Simulation summary

We ran HSE06 ΔSCF on r2SCAN geometries on a vacancy of O next to a vacancy of O in HfZrO4 (space group Pc) (polar orthorhombic phase, Hf and Zr in alternate (001) planes, charge 0, on the O site with 2 Hf at 2.12 to 2.24 Å and 2 Zr at 2.15 to 2.26 Å, atom: O with 2 Hf at 2.10 to 2.17 Å and 2 Zr at 2.16 to 2.33 Å, 2.4 Å from the defect) (remark: such values missed their lab check) and found that its O 1s BE shift referenced to the same crystallographic site in the pristine host is 0.07 eV and its O 1s BE shift referenced to the mean over O sites in the pristine host is 0.32 eV.

We ran r2SCAN ΔSCF on r2SCAN+rVV10 geometries on an O atom (bonded to S, and to Si of the surface) of intact adsorbed MeSO3H on dehydrated amorphous SiO2 surface exposing strained silicon atoms and bearing 1.4 free OH groups per square nanometer (adsorption density 0.69 nm⁻²) (remark: not checked against measurements; one small patch, and a learned potential made the glass; the surface is metastable, as it has a lower form; at best metastable, as a reacted form is lower) and found that its O 1s XPS chemical shift from O bound to S in gas-phase methanesulfonic acid (MSA) is 1.33 eV, its initial-state part of the O 1s shift (relative to O bonded to S in gaseous MeSO3H) is 2.36 eV and its final-state (screening) part of the O 1s shift (relative to O bonded to S in gaseous MeSO3H) is -1.03 eV.

We ran r2SCAN ΔSCF on an O atom (neighbours Zn at 1.89 Å (which has 3 O), In at 2.11 Å (5 O), In at 2.17 Å (5 O); 2.7 Å from the defect) at an O vacancy (charge 0; the missing O was bonded to 2 Ga and 1 Zn; nearest metals Ga at 1.4 Å, Ga at 1.6 Å, Zn at 2.2 Å, Ga at 3.3 Å and In at 3.3 Å) in amorphous InGaZnO4 of low density (5.24 g/cm³) (remark: not checked against measurements; a learned potential made the glass) and found that its O 1s chemical shift in binding energy, referenced to the average of all O sites in the defect-free film is -0.21 eV.

When an O atom (neighbours Ga at 1.81 Å (which has 4 O), Ga at 1.97 Å (5 O), In at 2.10 Å (5 O); 2.43 Å from the defect) at interstitial H (charge -1; as H on metal; nearest metals Ga at 1.5 Å, Ga at 2.5 Å, In at 2.5 Å, Ga at 3.0 Å and Ga at 3.2 Å) in amorphous In-Ga oxide (In:Ga = 1:5) is calculated with LAK ΔSCF on r2SCAN geometries (remark: not checked against measurements; a learned potential made the glass; usually not the lowest form at this charge; includes a lasting rearrangement of the glass; without the cell's charged background, about 0.2 eV higher per unit of positive charge), the O 1s chemical shift in binding energy, referenced to the average of all O sites in the defect-free film is -0.68 eV.

We ran HSE06 ΔSCF on r2SCAN geometries on an O atom (of a hydroxyl; neighbours Zn at 2.02 Å (which has 4 O), In at 2.12 Å (5 O); H at 0.978 Å; 0.98 Å from the defect) at interstitial H (charge +1; as a hydroxyl; nearest metals Zn at 2.4 Å, In at 2.4 Å, Zn at 2.6 Å, Ga at 2.7 Å and Zn at 2.9 Å) in a-In–Ga–Zn–O with cation ratio In:Ga:Zn = 2:2:1 (remark: a learned potential made the glass; without the cell's charged background, about 0.2 eV higher per unit of positive charge) and found that its O 1s chemical shift in binding energy, referenced to the average of all O sites in the defect-free film is 1.35 eV.

When substitutional nitrogen on the oxygen site in α-quartz GeO2 (space group P3_121) (charge -1, atom: O with 2 Ge at 1.73 to 1.80 Å, 3.0 Å from the defect) is calculated with HSE06 ΔSCF on r2SCAN geometries (remark: such values missed their lab check), the O 1s core-electron binding energy shift (ΔCEBE) relative to the pristine lattice is -1.13 eV.

We ran HSE06 ΔSCF on an O atom (bonded to 2 Si at 1.61 to 1.70 Å with an angle of 160°; 1.7 Å from the defect's centre; at the Si/SiO2 interface at the channel's lower face) at a Si dangling bond (backed by two Si and one O) (charge -1; 0.1 Å into the Si from the Si/SiO2 interface at the channel's lower face) in a stack of HfO2/SiO2 on Si(001) (remark: atoms' shifts narrowly missed their lab check; one small model of the interface) and found that its O 1s CLS vs. the same atom with the defect absent is -1.09 eV.

We ran HSE06 ΔSCF on an O atom (bonded to 2 Si at 1.62 Å with an angle of 142°; 5.5 Å into the amorphous SiO2 from the interface) in a stack of SiO2 on strain-relaxed Si0.75Ge0.25(001) (remark: atoms' shifts narrowly missed their lab check; one small model of the interface; the alloy is an ordered stand-in) and found that its O 1s core-level shift with respect to the mean binding energy in the a-SiO2 interior is 0.09 eV.

When an O atom (neighbours Ga at 1.91 Å (which has 3 O), In at 2.20 Å (6 O), In at 2.22 Å (5 O), In at 2.31 Å (6 O); 2.61 Å from the defect) at an O vacancy holding one H (charge -1; as H on metal; the missing O was bonded to 2 In and 1 Ga; nearest metals In at 1.7 Å, In at 1.8 Å, In at 2.1 Å, In at 3.0 Å and In at 3.6 Å) in a-In–Ga–Zn–O with cation ratio In:Ga:Zn = 4:1:1 is calculated with r2SCAN ΔSCF (remark: not checked against measurements; a learned potential made the glass; it may ionize in a larger cell; metals trap two of the electrons, and in HSE06 such forms are almost never as stable as charge +1; without the cell's charged background, about 0.2 eV higher per unit of positive charge), the O 1s chemical shift in binding energy, referenced to the average of all O sites in the defect-free film is 0.13 eV.

When substitutional selenium on the oxygen site in cubic In2O3 (charge +2, atom: O with 1 Se at 1.84 Å and 2 In at 2.26 Å, 1.8 Å from the defect) is calculated with r2SCAN ΔSCF (remark: such values missed their lab check), the O 1s core-electron binding energy shift (ΔCEBE) relative to the pristine lattice is 2.17 eV, the initial-state contribution to the O 1s core-level shift relative to the perfect crystal is 2.32 eV and the core-hole screening component of the oxygen 1s XPS chemical shift vs. the defect-free crystal is -0.15 eV.

We ran r2SCAN ΔSCF on HSE06 geometries on an O atom (bonded to 2 Si at 1.60 to 1.72 Å with an angle of 129°; 2.3 Å from the defect's centre; 1.0 Å into the amorphous SiO2 from the interface) at interstitial H (charge -1; 0.5 Å into the amorphous SiO2 from the interface) in a stack of Si(111)–SiO2 interface (remark: atoms' shifts narrowly missed their lab check; one small model of the interface) and found that its O 1s CLS vs. the same atom with the defect absent is -1.19 eV.

We ran HSE06 ΔSCF on r2SCAN geometries on substitutional arsenic on the gallium site in monoclinic Ga2O3 (charge +2, on the Ga site with 4 O at 1.84 to 1.87 Å, atom: O with 1 As at 1.71 Å and 1 Ga at 2.12 Å, 1.7 Å from the defect) (remark: such values missed their lab check) and found that its O 1s BE shift referenced to the same crystallographic site in the pristine host is 1.88 eV and its O 1s BE shift referenced to the mean over O sites in the pristine host is 1.98 eV.